HISS predicts that a dangling bond of N3≡Ga• type near the SiO$_{2}$ interface with both polar faces of GaN (0.7 Å into the GaN from interface 1, the Ga face, (0001), of GaN against SiO2, total charge 0, reaction: among the atoms of Ga-H + H′2, a step that breaks Ga-O, Ga-H and H-H and forms Ga-H and H-H) (remark: one path at one site in one model; the products have a lower arrangement; not checked against measurements) has an E$_{FS}$ − E$_{IS}$ of 0.52 eV. r2SCAN+rVV10 gives an O vacancy in the interfacial region of orthorhombic HfO$_{2}$(100) on amorphous SiO$_{2}$ (3.0 Å into the orthorhombic HfO2 from interface 1, total charge 0, reaction: among the atoms of the O vacancy + H2, a step that breaks Hf-H and forms Hf-H and Hf-H) (remark: one path at one site in one model; the start was held apart, and is no minimum; not checked against measurements) an E$_{FS}$ − E$_{IS}$ of -0.60 eV. r2SCAN+rVV10 gives an O vacancy near the interface of SiO2 on Si(001) (model 3) (5.7 Å into the amorphous SiO2 from interface 1, total charge 0, reaction: Si-Si + NH3 → Si-NH2 + H-Si) (remark: one path at one site in one model; an end point may not be fully relaxed; may include a change elsewhere in the stack; the path dips below its start; not checked against measurements) an E$_{FS}$ − E$_{IS}$ of -1.07 eV. DFT-HSE06 predicts that a C_3≡Si• defect near the interface of SiO$_{2}$ on the polar faces of 4H-SiC (0.8 Å into the 4H-SiC from interface 1, the Si face, (0001), of 4H-SiC against SiO2, total charge 0, reaction: Si• + H2S → Si-SH + H) (remark: one path at one site in one model; not checked against measurements) has an E$_{FS}$ − E$_{IS}$ of 1.59 eV.